Calculated properties

- Cu2CdSiS4 (space group Pmn21): revTPSS theoretical smallest valence-to-conduction band separation at the same k-point 1.10 eV [experiment: band gap = 2.45 eV (orthorhombic)]
- Mn3Sn (space group P63/mmc): DFT-PBEsol a 5.362 Å, length of lattice vector c 4.267 Å [experiment: a = 5.674, c = 4.537 Å (Ni3Sn (D0_19) type, Sn-saturated at 475-635 C, X-ray diffraction)]